First-principles data

| Crystal | System | Functional | Remark | Result |
|---|---|---|---|---|
| amorphous Al2O3 with 7.2 OH per nm² | MoCl5 adsorbed on a full inhibitor layer of hexafluoroacetylacetone (enol) (bound by Hhfac + OH* → C5HO2F6* + H2O; 2.7 per nm²), less one molecule per cell,, 1.11 nm² cell, gas at 10 Pa | transition-state theory on r²SCAN+rVV10 | not checked against measurements; one patch of a glass that a learned potential made; the slab has a lower form; with estimated vibrations | log10 θ_eq of the intact molecule at 400 °C, neglecting reactions -6.6 |
| amorphous SiO2 with 4.1 OH per nm² | bis(ethylcyclopentadienyl)ruthenium adsorbed on a full inhibitor layer of butyl(dimethylamino)dimethylsilane (bound by SiMe2(nBu)(NMe2) + H* → SiC6H15* + C2H7N; 2.1 per nm²), less one molecule per cell,, 1.45 nm² cell, gas at 10 Pa | transition-state theory on r²SCAN+rVV10 | not checked against measurements; one patch of a glass that a learned potential made; the slab has a lower form; with estimated vibrations | log10 θ_eq of the intact molecule at 250 °C, neglecting reactions -4.4 |
| clean tungsten (110) surface | tetrakis(dimethylamido)hafnium adsorbed on a full inhibitor layer of bis(dimethylamino)dimethylsilane (bound by SiMe2(NMe2)2 → SiC4H12N* + C2H6N*; 1.3 per nm²), less one molecule per cell,, A = 1.48 nm², P = 10 Pa | transition-state theory on rev-vdW-DF2//r²SCAN+rVV10 | not checked against measurements; with estimated vibrations | log10 θ_eq of the intact molecule at 250 °C, neglecting reactions -0.3 |
| clean copper (111) surface | bis(ethylcyclopentadienyl)ruthenium adsorbed on a full inhibitor layer of benzenethiol (bound by PhSH → C6H5S* + ½ H2; 5.4 per nm²), A = 1.48 nm², P = 10 Pa | transition-state theory on rev-vdW-DF2//r²SCAN+rVV10 | not checked against measurements; with estimated vibrations | log10 θ_eq of the intact molecule at 250 °C, neglecting reactions -9.7 |
| Cu2O(100) with a bridging OH density of 5.6 nm⁻², as a model of the native oxide on Cu | HfCl4 adsorbed on a full inhibitor layer of bis(dimethylamino)dimethylsilane (bound by SiMe2(NMe2)2 + H* → SiC4H12N* + C2H7N; 1.4 per nm²), A = 1.43 nm², P = 10 Pa | transition-state theory on r²SCAN+rVV10 | not checked against measurements; with estimated vibrations | log10 θ_eq of the intact molecule at 250 °C, neglecting reactions 0.0 |
| bare Ru(0001) | RuO4 adsorbed on a full inhibitor layer of 2,2,6,6-tetramethyl-3,5-heptanedione (enol) (bound by Hthd → C11H19O2* + ½ H2; 1.9 per nm²), less one molecule per cell,, 1.57 nm² cell, gas at 10 Pa | transition-state theory on optB88-vdW//r²SCAN+rVV10 | not checked against measurements; the adsorbed precursor has a lower state, perhaps behind a barrier; with estimated vibrations | log10 θ_eq of the intact molecule at 250 °C, neglecting reactions 0.0 |
| hydroxylated m-ZrO2(-111) with 4.5 bridging OH/nm² | MoO2Cl2 adsorbed on a full inhibitor layer of acetic acid (bound by AcOH + OH* → C2H3O2* + H2O; 4.5 per nm²), A = 1.33 nm², P = 10 Pa | transition-state theory on HSE06-D3(BJ)//r²SCAN+rVV10 | not checked against measurements; with estimated vibrations | log10 θ_eq of the intact molecule at 400 °C, neglecting reactions -0.3 |
| β-Si3N4(0001) with 6.0 OH/nm² and 6.0 NH/nm² | dicarbonyl(methylcyclopentadienyl)(nitrosyl)molybdenum adsorbed, A = 1.50 nm², P = 10 Pa | transition-state theory on rev-vdW-DF2//r²SCAN+rVV10 | not checked against measurements; the slab has a lower form | log10 θ_eq of the intact molecule at 250 °C, neglecting reactions -8.5 |